Simulation summary

compound & space group & case & lab value & theory & remark & result \\
\hline
Ba$_3$Ni$_2$O$_6$ & I4/mmm, no. 139 & - & - & BEEF-vdW & - & net spin moment 0.17 μB/atom \\
Nb$_2$VWC$_3$ & R3m, no. 160 & (11-20) surface, 4.6 Å thick film & - & r²SCAN+SOC & doubtful: it includes the strain energy of another functional's geometry & E$_{surf}$ 2.99 J/m2 \\
WPd4 & - & (001) film, about 8 Å thick, with Pt for the outermost Pd & - & HSE06 & - & density of states N(E) averaged over approximately E$_F$ ± 0.2 eV 0.579 states/eV per atom \\
MgH4O2I2 & C2/m & Te substituting for I, 1 in 6 & - & r²SCAN+D3(BJ) & - & calculated widest gap in the density of states around E$_F$ 2.686 eV; calculated E$_{gap}$ (HOMO-LUMO) 0.601 eV \\
GaAl$_3$PAs$_3$ & Pmm2, no. 25 & neutral phosphorus antisite on the gallium site (P$_\text{Ga}$), supercell size: 32 atoms & - & r2SCAN & - & mean outward displacement of first-shell atoms from the defect site 0.059 Å; largest host-atom relaxation distance 0.133 Å \\
Ni3AuSn2Sb & P1 & - & - & GAM & - & density of states N(E) averaged over approximately E$_F$ ± 0.4 eV 0.479 states/eV per atom \\
La3CoBi & R-3m & Ru substituting for Co, 1 in 7 & - & HSE06 & - & density of states N(E) averaged over approximately E$_F$ ± 0.4 eV 0.702 states/eV per atom \\
LaBiAl$_2$O$_6$ & R3, no. 146 & - & - & HSE06 & - & calculated widest gap in the density of states around E$_F$ 4.695 eV; calculated E$_{gap}$ (HOMO-LUMO) 4.695 eV \\
Sr$_2$MnO$_3$Cl & P4/nmm, no. 129 & (100) surface, 7.7 Å thick film & - & r2SCAN & - & average distance from each atom to its closest neighbor 2.227 Å; film thickness (nucleus to nucleus) 6.391 Å; closest atom–atom distance 1.791 Å \\
D019 WIr3 & P63/mmc & Fe substituting for W, 1 in 6 & - & LDA & - & density of states N(E) averaged over approximately E$_F$ ± 0.4 eV 0.579 states/eV per atom; spin polarisation of the electronic states near the Fermi level 2.66 %; total spin magnetic moment of the cell 4.179 μB; largest local magnetic moment (spin contribution) 3.018 μB \\
CaAu$_2$GaAl & I-4m2, no. 119 & - & - & PBEsol & - & atomic volume 19.9 Å^3/atom \\
Fe$_3$Pt$_4$Ni & Pmma, no. 51 & substitutional copper impurity at the iron site (Cu$_\text{Fe}$) (site 2 of 3), 1 of 12 replaced & - & PET-OMat-S (machine-learned potential) & - & substitution energy E$_{sub}$ 0.09 eV \\
Co$_5$Cu & P-6m2, no. 187 & (11-20) surface, 4.9 Å thick film & - & HSE06 & doubtful: the run may have ended in a false, metastable or unconverged electronic or spin state & density of states N(E) averaged over approximately E$_F$ ± 0.2 eV 0.183 states/eV per atom; spin polarisation of the electronic states near the Fermi level 57.15 %; largest local magnetic moment (spin contribution) 2.243 μB \\
ScPd$_9$Ag$_2$ & P4/mmm, no. 123 & neutral missing silver atom (v$_\text{Ag}$), supercell size: 24 atoms & - & PBEsol & - & density of states N(E) averaged over approximately E$_F$ ± 0.4 eV 0.889 states/eV per atom \\
SnS2 & R-3m & Mg substituting for Sn (site 1 of 2), 1 in 12 & undoped SnS2 (CdI2 type, berndtite, P-3m1): band gap = 2.2 eV & HSE06 & doubtful: the run may have ended in a false, metastable or unconverged electronic or spin state & calculated widest gap in the density of states around E$_F$ 1.969 eV; calculated E$_{gap}$ (HOMO-LUMO) 0.000 eV \\
Cu$_2$In$_2$Sb & C2/m, no. 12 & (100) surface, 12.9 Å thick film & - & PBEsol & - & work function Φ 4.12 eV \\
alpha′-CoFe & - & - & ordered moment = 2.9 μB (for Fe) & LDA & - & density of states N(E) averaged over approximately E$_F$ ± 0.4 eV 1.063 states/eV per atom; spin polarisation of the electronic states near the Fermi level -67.07 %; largest local magnetic moment (spin contribution) 2.560 μB \\
cotunnite PbCl2 & Pnma & - & band gap = 4.88 eV (orthorhombic, 298 K) & r2SCAN & - & calculated band gap 3.51 eV \\
Ca$_5$MgTe$_6$ & C2/m, no. 12 & - & - & HSE06 & - & calculated band gap 2.43 eV \\
Mo$_2$P$_3$ & P-6m2, no. 187 & - & - & r2SCAN & - & unit-cell edge length a 3.313 Å; c-axis length 8.196 Å \\
La3RhIn3Si2 & P31m & neutral In-on-La antisite, 27-atom cell, from the pure elements & - & PET-OMAD-S (machine-learned potential) & - & energy of formation 1.89 eV \\
La$_2$Sc$_2$Sb$_2$P & I4/mmm, no. 139 & - & - & r2SCAN & - & density of states N(E) averaged over approximately E$_F$ ± 0.2 eV 0.847 states/eV per atom \\
FeTeO3F & P21/c & (001) surface, 6.2 Å film & - & HSE06 & not the ground state & valence band maximum below the vacuum level 6.42 eV \\
ZrCo$_5$ & F-43m, no. 216 & - & - & PBEsol+DMFT & - & largest long-lived d-shell local moment in the paramagnetic state 1.527 μB; maximum instantaneous local moment of a d shell 1.827 μB \\